Calculated properties

At the HSE06 on r²SCAN geometries level, an O atom (bonded to 1 In and 3 Zn at 1.95 to 2.21 Å) in amorphous In-Ga-Zn oxide (In:Ga:Zn = 1:1:4) (defect-free, quenched sample 6) (remark: such values missed their lab check; a learned potential made the glass) shows a quadrupole coupling C_Q of ¹⁷O of -1.94 MHz.

According to LAK on r²SCAN geometries, an O atom (bonded to 2 In and 2 Zn; 3.50 Å from the defect) at interstitial H (charge +1; as a hydroxyl; nearest metals Zn at 2.3 Å, In at 2.6 Å, In at 2.7 Å, In at 2.7 Å and In at 2.8 Å) in amorphous oxide of In and Zn in the atomic ratio 2:1 (remark: such values missed their lab check; a learned potential made the glass; the structure isn't a minimum in HSE06) has a quadrupole coupling C_Q of ¹⁷O of -2.03 MHz.

At the r2SCAN level, an O atom (bonded to 1 In, 1 Ga and 1 Zn at 1.82 to 2.13 Å) in amorphous phase of In-Ga-Zn-O with 3:2:1 cation stoichiometry (sample 8, generated by quenching, no defect introduced) (remark: such values missed their lab check; a learned potential made the glass) shows a quadrupole coupling C_Q of ¹⁷O of 3.21 MHz and a field-gradient asymmetry η of 0.77.

At the HSE06 on r²SCAN geometries level, an O atom (bonded to 1 Ga and 2 Zn at 1.85 to 1.96 Å) in amorphous phase of In-Ga-Zn-O with 1:3:6 cation stoichiometry (sample 7, generated by quenching, no defect introduced) (remark: such values missed their lab check; a learned potential made the glass) shows a quadrupole coupling C_Q of ¹⁷O of 5.60 MHz.

According to HSE06 on r²SCAN geometries, an O atom (bonded to 2 In and 1 Ga; to 1 In and 2 Ga without the defect; 2.47 Å from the defect) at interstitial H (charge -1; as H on metal; nearest metals In at 1.8 Å, In at 2.3 Å, Ga at 2.4 Å, Ga at 2.7 Å and Ga at 3.1 Å) in amorphous phase of In-Ga-Zn-O with 1:3:2 cation stoichiometry (remark: such values missed their lab check; a learned potential made the glass; usually not the lowest form at this charge; includes a lasting rearrangement of the glass) has a quadrupole coupling C_Q of ¹⁷O of 4.94 MHz.

According to HSE06 on r²SCAN geometries, an O atom (bonded to 2 In and 2 Ga; 3.67 Å from the defect) at an O vacancy (charge 0; the missing O was bonded to 2 In and 2 Ga; nearest metals Ga at 1.3 Å, In at 1.9 Å, In at 2.2 Å, Ga at 2.6 Å and Ga at 3.6 Å) in amorphous oxide of In and Ga in the atomic ratio 1:1 (remark: such values missed their lab check; a learned potential made the glass) has a quadrupole coupling C_Q of ¹⁷O of -2.42 MHz.

According to HSE06 on r²SCAN geometries, an O atom (bonded to 2 In and 1 Ga at 1.89 to 2.19 Å) in amorphous phase of In-Ga-Zn-O with 2:3:1 cation stoichiometry (sample 6, generated by quenching, no defect introduced) (remark: such values missed their lab check; a learned potential made the glass) has a quadrupole coupling C_Q of ¹⁷O of -3.61 MHz.

At the LAK on r²SCAN geometries level, an O atom (bonded to 3 In and 1 Zn; 3.60 Å from the defect) at an O vacancy (charge 0; the missing O was bonded to 3 In; nearest metals In at 2.0 Å, In at 2.3 Å, In at 2.6 Å, Zn at 3.2 Å and Zn at 3.3 Å) in amorphous oxide of In and Zn in the atomic ratio 1:1 (remark: such values missed their lab check; a learned potential made the glass; it may ionize in a larger cell) shows a quadrupole coupling C_Q of ¹⁷O of 2.69 MHz.

According to r2SCAN, an O atom (bonded to 1 In and 2 Zn at 1.90 to 2.07 Å) in amorphous phase of In-Ga-Zn-O with 4:1:1 cation stoichiometry (sample 6, generated by quenching, no defect introduced) (remark: such values missed their lab check; a learned potential made the glass) has a quadrupole coupling C_Q of ¹⁷O of 5.11 MHz and a field-gradient asymmetry η of 0.20.

According to r2SCAN, an O atom (bonded to 1 Ga and 2 Zn; 3.98 Å from the defect) at an O vacancy holding two H (charge +2; as one H on metal and a hydroxyl; the missing O was bonded to 2 Ga and 2 Zn; nearest metals Ga at 1.9 Å, Zn at 1.9 Å, Ga at 2.4 Å, Zn at 2.5 Å and Zn at 3.3 Å) in amorphous oxide of Ga and Zn in the atomic ratio 2:1 (remark: such values missed their lab check; a learned potential made the glass) has a quadrupole coupling C_Q of ¹⁷O of -3.32 MHz and a field-gradient asymmetry η of 0.59.

According to r2SCAN, an O atom (bonded to 2 Ga and 1 Zn; 2.55 Å from the defect) at an O vacancy holding two H (charge 0; as two H on metals; the missing O was bonded to 2 Ga and 1 Zn; nearest metals Zn at 1.7 Å, Ga at 1.9 Å, Ga at 2.1 Å, Ga at 3.1 Å and Zn at 3.3 Å) in amorphous phase of In-Ga-Zn-O with 1:2:1 cation stoichiometry (remark: such values missed their lab check; a learned potential made the glass) has a quadrupole coupling C_Q of ¹⁷O of 6.08 MHz and a field-gradient asymmetry η of 0.30.

At the LAK on r²SCAN geometries level, an O atom (bonded to 2 Ga and 1 Zn; 3.17 Å from the defect) at interstitial H (charge -1; as a hydroxyl; nearest metals Zn at 2.3 Å, Zn at 2.5 Å, Zn at 2.6 Å, Zn at 2.6 Å and Ga at 2.8 Å) in amorphous oxide of Ga and Zn in the atomic ratio 1:1 (remark: such values missed their lab check; a learned potential made the glass; metals trap two of the electrons) shows a quadrupole coupling C_Q of ¹⁷O of 5.29 MHz.